First-principles data

gaseous CuClBr, name: bromochlorocopper | ωB97M-V//ωB97X-D3(BJ) (remark: the double hybrid and the other functionals disagree) | EA (adiabatic): 4.20 eV
gaseous Cu(nacnac)(NCMe), name: (acetonitrile)(N,N'-dimethyl-2,4-pentanediiminato)copper | r2SCAN-D4//ωB97X-D3(BJ) (remark: not checked against measurements; the ion may have a lower form; the ion is at best metastable; a dipole-bound anion wouldn't show in this basis) | EA (adiabatic): -0.23 eV
gaseous CuCl(NCMe), name: (acetonitrile)chlorocopper | PBE0-D3(BJ)//ωB97X-D3(BJ) (remark: not checked against measurements; the ion may have a lower form) | EA_ad (rearranged anion structure): 0.57 eV
gaseous TiH3, name: titanium trihydride | PBE0-D3(BJ)//ωB97X-D3(BJ) | EA (adiabatic): 1.19 eV
gaseous P(NH2)(NHtBu), name: amido(tert-butylamido)phosphorus | ωB97M-V//ωB97X-D3(BJ) (remark: not checked against measurements) | EA (adiabatic): 0.49 eV